DFT results

crystal & symmetry & case & functional & remark & result & observed \\
\hline
SnGe7C4 & Cm & P substituting for Ge (site 1 of 7), 1 in 21 & r²SCAN+D3(BJ) & - & mean density of states in a window of roughly ±0.4 eV centred on EF 0.173 states/eV per atom & - \\
monoclinic ordered Ge1.5Sn1.5N4 & Pm & - & MACE-MPA-0 (machine-learned potential) & - & atomic volume 15 Å3/atom & - \\
MnP-type NiSi & Pnma & (100) surface, 5.1 Å film & PBE & doubtful: it includes the strain energy of another functional's geometry & surface energy σ 2.1 J/m^2 & - \\
tetragonal Ba2Sr2Hf3ZrO12 & P4mm & - & PBEsol & - & atomic volume 14 Å3/atom & - \\
orthorhombic Rb2K2SeS4 & Cmm2 & - & MACE-MPA-0 (machine-learned potential) & - & largest normal-mode wavenumber at the simulation cell's Brillouin-zone center 294.6 cm⁻¹; excess enthalpy over a mechanical mixture of P-43m Rb4SeS4 and P-43m K4SeS4 2.957 meV/atom & - \\
Pb2OFCl & Cmme & (110) surface, 8.0 Å film & SevenNet-l3i5 (machine-learned potential) & - & surface energy σ 0.3 J/m^2 & - \\
monoclinic As2Se3 & C2/m & - & PET-MAD-S 1.6+D3(BJ) (machine-learned potential) & - & E_f -0.1 eV/atom & As2Se3 (monoclinic, P21/c): formation enthalpy = -102.5 kJ/mol (298.15 K) \\
tetragonal NaScN2I2 & P4/mbm & S_I center, 25% S doping & PBE & - & mean density of states in a window of roughly ±0.4 eV centred on EF 0.392 states/eV per atom & - \\
trigonal PbSb2O6(11-20) slab & P-31m & 8.1 Å thick film & PBE & - & ⟨dNN⟩ 2.022 angstrom; film thickness measured between the outermost atomic centers 7.742 angstrom; minimum interatomic distance 1.898 angstrom & - \\
trigonal Ge2PbC3 & P3m1 & nanosheet, 1-layer-thick film & rev-vdW-DF2 & doubtful & work function φ 4.3 eV & - \\
trigonal In5AlN6 & P3m1 & V_N^0 center (site 4 of 6), calculated in a cell of 36 atoms & PBE & doubtful: the result may have an error that comes from the set-up or the analysis & mean outward displacement of first-shell atoms from the defect site 0.192 angstrom & - \\
SnSiGe2 & R3m & neutral Sn-on-Si antisite (site 2 of 2), 32-atom cell, from the pure elements & PBEsol & - & formation enthalpy -0.1 eV & - \\